Computed values

[DFT-r2SCAN] orthorhombic Sn3Ca6SrN2 (Cmmm): G = 39.8 GPa, modulus of elasticity = 94.3 GPa, Poisson's coefficient ν = 0.18, ρ_calc = 3.98 g/cm3, bulk modulus (K) = 49.6 GPa, universal elastic anisotropy index = 0.08
[r²SCAN+rVV10] rhombohedral CuNiSr2 (R3m): G = 11.7 GPa, modulus of elasticity = 30.8 GPa, Poisson's coefficient ν = 0.31, ρ_calc = 4.20 g/cm3, bulk modulus (K) = 26.2 GPa, universal elastic anisotropy index = 2.9
[DFT-r2SCAN] SrLa4 (I4/mmm): G = 13.1 GPa, modulus of elasticity = 32.4 GPa, Poisson's coefficient ν = 0.24, ρ_calc = 5.10 g/cm3, bulk modulus (K) = 20.4 GPa, universal elastic anisotropy index = 1.1
[DFT-r2SCAN] tetragonal MgBaAsF (P4/nmm): G = 29.6 GPa, modulus of elasticity = 73.8 GPa, Poisson's coefficient ν = 0.25, ρ_calc = 4.57 g/cm3, bulk modulus (K) = 47.9 GPa, universal elastic anisotropy index = 0.40